Calculated properties

crystal & symmetry & system & functional & remark & result \\
\hline
ferroelectric LiTaO3 & R3c & Be on Ta's site & HSE & this charge state isn't settled & distance between Be and its nearest neighbor O in the 0 charge state 1.59 angstrom; Be off-site displacement, q = 0 0.84 angstrom; distance between Be and its nearest neighbor O in the -3 charge state 1.57 angstrom; Be off-site displacement, q = -3 0.86 angstrom \\
tetragonal ZrO₂ & - & beryllium at the zirconium position (Be_Zr) & r²SCAN & - & distance between Be and its nearest neighbor O in the +2 charge state 1.62 angstrom; Be off-site displacement, q = +2 0.68 angstrom \\